GaVO4 (space group Pnc2)
functional: MGGAC
remark: doubtful
conduction-band effective mass: 2.38 mₑ

Na2InAlSe4 (space group I-4)
functional: HSE06
conduction-band effective mass: 0.25 mₑ

Sr3V2O8 (space group C2), +1.6% biaxial strain in the (001) plane, other dimensions held
functional: PBEsol
remark: doubtful
conduction-band effective mass: 2.04 mₑ

Ba2Al2O5 (space group P4/mmm)
functional: r2SCAN
conduction-band effective mass: 0.68 mₑ

Ba2AgSbO6 (space group I4/m), -1.2% uniaxial strain along [001]
functional: HSE06
conduction-band effective mass: 2.97 mₑ

MgCdHgS3 (space group C222)
functional: PBEsol
conduction-band effective mass: 0.14 mₑ

Bi2O2S (space group Pnnm)
functional: r2SCAN
conduction-band effective mass: 0.22 mₑ

wurtzite AlN (space group P63mc)
functional: PBEsol+D3(BJ)
conduction-band effective mass: 0.30 mₑ

C2N2Te3 (space group Pnma), +3.6% biaxial strain in the (100) plane, other dimensions held
functional: r2SCAN+D3(BJ)
conduction-band effective mass: 0.68 mₑ

RaAg2SiSe4 (space group I222)
functional: r2SCAN
conduction-band effective mass: 0.22 mₑ

HfO2 (space group Pbcn)
functional: HSE06
conduction-band effective mass: 0.93 mₑ

CdNiC2O6 (space group R-3)
functional: HISS
remark: doubtful
conduction-band effective mass: 1.01 mₑ